Simulation summary

| crystal | space group | case | functional | remark | result |
|---|---|---|---|---|---|
| GaAuSr4 | P4/mmm, No. 123 | - | rMS-RPBEl | - | calculated electronic band gap 0.0 eV |
| SnGa6Ag | P4/mmm, No. 123 | - | OFR2 | - | electronic density of states near the Fermi level (within about 0.4 eV) 0.367 states/eV per atom |
| NiPtTi6Si8 | Pm, No. 6 | neutral titanium-site vacancy (site 6 of 6), 32-site supercell | OFR2 | - | electronic density of states near the Fermi level (within about 0.4 eV) 0.582 states/eV per atom |
| Ga4Al3AsSb6 | Cm | Zn substituting for Ga (site 3 of 4), 1 in 12 | r²SCAN | - | energy of substitution 0.5 eV |
| MnCs2Se2 | Ibam, No. 72 | - | r²SCAN | not the ground state | highest spin magnetic moment among all atomic sites 4.450 μB |
| CuAu3Mg2(010) surface | Cmmm, No. 65 | film thickness 20.2 Å | PET-MAD-S 1.6 (machine-learned potential) | - | specific surface energy 1.0 J m⁻² |
| Ag2GeSSe2 | Cmc21 | (010) surface, 10.7 Å film | r²SCAN+rVV10 | - | specific surface energy 0.4 J m⁻² |
| GaFeV2 | Ama2, No. 40 | - | GGA-PBEsol | - | formation energy per atom -0.3 eV atom⁻¹ |
| RhSb2 | P21/c | (001) surface, 9.0 Å film | r²SCAN | - | electron work function 4.6 eV |
| HfPtNiZn | I-4m2 | (100) surface, 4.0 Å film | r²SCAN | - | avg. NN distance r_NN 2.601 Å; film thickness (nucleus to nucleus) 2.232 Å; shortest interatomic contact 2.583 Å |
| cobalt(III) selenide (Co2Se3) | R-3c, No. 167 | (0001) surface plane, film thickness 5.2 Å | DFT-LDA | doubtful | electron work function 5.4 eV |
| PtCsF6(11-20) surface | R-3m, No. 166 | film thickness 4.0 Å | GGA-PBEsol | - | specific surface energy 0.1 J m⁻² |
| VHf2C3(110) surface | I4/mmm, No. 139 | film thickness 4.5 Å | HSE12s+SOC | - | calculated electronic band gap 0.0 eV |
| CuMo | P4/mmm, No. 123 | tungsten atom occupying a molybdenum lattice site, 1 of 16 replaced | r²SCAN+rVV10 | - | energy of substitution 0.3 eV |
| Al3Co2NbTi2 | Pmm2, No. 25 | neutral nitrogen at an interstitial site, 32-site supercell | GGA-PBEsol | - | electronic density of states near the Fermi level (within about 0.4 eV) 0.872 states/eV per atom; spin polarization near the Fermi level 5.93 %; net spin magnetization integrated over the cell 4.588 μB; highest spin magnetic moment among all atomic sites 0.638 μB |
| Hf6Fe5Ni | Immm | (001) surface, 6.6 Å film | r²SCAN | doubtful: the cells may be in different spin or electronic states, so their differences needn't come from the stated change | specific surface energy 2.2 J m⁻² |
| Al3InP2As2 | Cm, No. 8 | - | DFT-LDA | - | formation energy per atom -0.5 eV atom⁻¹ |
| SnTi4Te8 | R-3m, No. 166 | neutral carbon at an interstitial site, 26-site supercell | GGA-PBEsol | - | calculated occupied-unoccupied gap 0.000 eV |
| Ga5NPAs3 | Cm, No. 8 | neutral hydrogen at an interstitial site, relative to the pure elements, supercell of 30 atoms | GGA-PBEsol | - | defect formation enthalpy ΔH_f -0.3 eV |
| CsNaMgO2 | C2/c | (110) surface, 10.0 Å film | DFT-LDA | - | IP 2.7 eV |
| Ni8Co4Fe(001) surface | C2/m, No. 12 | film thickness 10.1 Å | HISS | doubtful: it includes the strain energy of another functional's geometry | specific surface energy 1.3 J m⁻² |
| In2Pd7Ba3(100) surface | C2/m, No. 12 | film thickness 9.4 Å | PET-MAD-S 1.6 (machine-learned potential) | - | specific surface energy 0.9 J m⁻² |
| Ga3InTe2S2 | Pm, No. 6 | - | rev-vdW-DF2 | - | G_H 14.53 GPa; E_Hill 36.83 GPa; highest phonon frequency at q = 0 for the cell used in the calculation 280.3 1/cm; enthalpy of mixing ΔH_mix from the R3m end members Ga2TeS and In2TeS 38.13 meV/atom; Poisson's ratio (Voigt–Reuss–Hill average) 0.267 |
| ScCu5Ga7 | C2 | - | r²SCAN | - | a-axis lattice constant 10.05 Å; unit-cell parameter b 8.408 Å; unit cell dimension c 5.125 Å |
| AuNb4(001) surface | C2/m, No. 12 | film thickness 21.7 Å | r²SCAN | - | avg. NN distance r_NN 2.699 Å; film thickness (nucleus to nucleus) 20.84 Å; shortest interatomic contact 2.478 Å |
| Cd6SSe2Te3 | Pmm2 | neutral Te-on-Se antisite, 24-atom cell | GGA-PBEsol | - | calculated largest eigenvalue gap in the neighborhood of the Fermi level 0.434 eV; calculated occupied-unoccupied gap 0.434 eV |
| A15 Mo3Pt | Pm-3n | Pd substituting for Mo, 8.33% Pd | WC | doubtful | electronic density of states near the Fermi level (within about 0.4 eV) 0.864 states/eV per atom |
| ZrMoSi | Pnma | (100) surface, 13.9 Å film | mBEEF | - | electron work function 3.0 eV |
| Ag5PdBa6 | Cmmm, No. 65 | - | MACE-MPA-0 (machine-learned potential) | without LO-TO splitting | highest Γ-point phonon frequency 84 1/cm |
| double perovskite barium dysprosium niobate | - | antimony atom occupying a niobium lattice site, 1 of 4 replaced | GGA-PBEsol | - | spin polarization near the Fermi level -99.84 %; net spin magnetization integrated over the cell 20 μB |
| Cr2MnZnF8 | C2/m | - | GGA-PBEsol | not the ground state | G_H 26.08 GPa; E_Hill 71.08 GPa; highest spin magnetic moment among all atomic sites 4.295 μB; Poisson's ratio (Voigt–Reuss–Hill average) 0.363; polycrystalline longitudinal sound velocity 5.405 km/s; transverse acoustic velocity v_T in polycrystalline form 2.507 km/s |
| Ni3Ba | P63/mmc, No. 194 | yttrium atom occupying a barium lattice site, 1 of 8 replaced | r²SCAN | - | a-axis lattice constant 4.079 Å; unit cell dimension c 10.41 Å; average nearest-neighbor distance at the 2-coordinate dopant site 2.612 Å; relative variation of the volume per atom -2.338 % |